First-principles data

gas-phase ligand exchange NbH3Cp2 + AlH3 → NbH4Cp + AlH2Cp; ωB97X-D3(BJ); bond length r(Nb–C) (reactant 1, reacting bond): 2.37 angstrom; BO_Mayer(Nb–C) of the reacting bond in reactant 1: 2.02; Hirshfeld charge q_Nb in reactant 1: 0.41 e; internuclear distance of the reacting Al–H bond in the second reactant: 1.59 angstrom; Mayer bond order (MBO) of the reactive Al–H bond in the second reactant: 0.95; q_Hirshfeld(Al) in reactant 2: 0.49 e